Computed values

Crystal; Symmetry; System; Functional; Remark; Result
KSr2RuO5; Immm; -; DFT-PBEsol; not the ground state; min. optical phonon freq. at Γ (imag. as negative) 74.02 cm⁻¹
CaPtH₄(110) surface; #71; slab thickness = 12.0 Å; DFT-PBEsol; -; IP 5.36 eV
PtPdSeS3; Cm; -; rev-vdW-DF2; -; volume 20.5 Å^3/atom
Sr5InGe2; Fmmm; neutral Ge-on-In antisite, 32-atom cell; DFT-r2SCAN; -; N(E) within ~0.4 eV of E_F 0.667 states/eV per atom
damiaoite (PtIn₂); -; Ga(In) center, site fraction 1/16; PET-OMAD-S (machine-learned potential); -; energy of substitution 0.04 eV
BaBF₅(100) surface; #31; slab thickness = 7.4 Å; PBEsol+D3; -; IP 7.61 eV
Au₅Al(101̄0) surface; #189; slab thickness = 12.9 Å; DFT-PBEsol; -; computed bandgap energy 0.00 eV
Gd2Ge2O7; P1; neutral Gd vacancy (site 2 of 4), 44-atom cell; DFT-r2SCAN; -; "net spin magnetisation per cell 50 μ_B; maximum spin magnetic moment on a single atom 6.756 μ_B"
Hf4ZrFe5; P4/mmm; -; DFT-HSE06; -; N(E) within ~0.2 eV of E_F 0.112 states/eV per atom
ZrRhZnIn; F-43m; W substituting for Zr, 1 in 8; DFT-r2SCAN; -; N(E) within ~0.4 eV of E_F 0.248 states/eV per atom
Re4CrSi3; I4/mcm; -; DFT-r2SCAN; -; volume 13.1 Å^3/atom
KIrSe₂; #166; -; DFT-r2SCAN; -; "theoretical density 7.046 g cm⁻³; mean nearest-neighbour distance 2.711 Å; average distance from Se to its 3 nearest neighbors 2.538 Å"